Computed values

Calculations on CaBi [P63/mmc] (-0.8% biaxial strain in the (0001) plane) with PET-OMat-S (machine-learned potential) yield an E(ε) − E(0) of 1.337 meV/atom and a mean in-plane stress σ∥ (positive = tensile) of -0.796 GPa.
Calculations on CdGaSbTe [R3m] ((0001) in-plane biaxial strain of +2.25%) with HSE06 yield a cell volume per atom of 33 Å³ per atom.
With rVV10, we obtain for PS3Sn [R-3] (-1% uniaxial strain parallel to [11-20]) an E(ε) − E(0) of 0.057 meV/atom and a longitudinal stress in uniaxial tension (+) or compression (−) of -0.076 GPa.
With rSCAN, we obtain for L12 Cu3Pd (at 1.5 gigapascals) a DOS near EF (about ±0.2 eV) of 0.361 states/eV per atom and a mean Fermi velocity ⟨vF⟩ of 7.331 10⁵ m/s.
With HSE06, we obtain for V4NiGa [Cmmm] a cell volume per atom of 13 Å³ per atom.
With r2SCAN+SOC, we obtain for Be2Zn2TeSe3 [Pm] (+1% biaxial strain in the (100) plane) an E(ε) − E(0) of 1.912 meV/atom and a mean in-plane stress σ∥ (positive = tensile) of 1.420 GPa.
With TPSS, we obtain for Hg3SeTe2 [I-4m2] (-2.25% uniaxial strain parallel to [100]) a theoretical bandgap energy of 0.0 eV.
Calculations on AlGaZr [Pmma] with LDA yield a theoretical bandgap energy of 0.0 eV.
Calculations on AsCuGa2S2 [I-4m2] with HSE06 yield a lattice constant a of 3.857 angstrom, a c of 16.36 angstrom, a density of 4.668 g/cc, an avg. NN distance rNN of 2.348 angstrom and a shortest S–X distance (X in the first shell) of 2.332 angstrom.
Calculations on EuGe2-type BaSi2 (at 2 gigapascals) with PBEsol yield a phonon resistivity ρph perpendicular to c at room temperature of 21.21 μΩ cm, a phonon-limited resistivity along the c axis at room temperature of 40.11 μΩ cm, an electron-phonon coupling constant λ of 0.425 and an electronic mean free path at room temperature of 7.856 nm.
Calculations on BaCaO4Pd [P2/m] with r2SCAN+D3(BJ)-ATM yield a cell volume per atom of 17 Å³ per atom.
With PBEsol, we obtain for Ba2In [I4/mcm] a theoretical bandgap energy of 0.0 eV.